compound	space group	method	net magnetic moment [μB per atom]
FeNbF6	Fm-3m	HLE17	0.37